Calculated properties

Within GGA-PBEsol, CuAu-ordered Ga2AsSb in P-4m2 is found to have a lowest zone-center optical phonon frequency (negative if imaginary) of 58.75 cm-1.
AlInN2 in P3m1 (uniaxial [0001] strain of +0.5%) was studied in MACE-MPA-0 (machine-learned potential), where its lowest zone-center optical phonon frequency (negative if imaginary) equals 139.5 cm-1.
Within GGA-PBEsol, CdMg3 in Pm-3m (+2.4% [001] uniaxial strain, lateral dimensions fixed) is found to have a lowest zone-center optical phonon frequency (negative if imaginary) of 112.8 cm-1.
Within MACE-MPA-0 (machine-learned potential), TiZrSn2O6 in Amm2 is found to have a lowest zone-center optical phonon frequency (negative if imaginary) of -83.26 cm-1.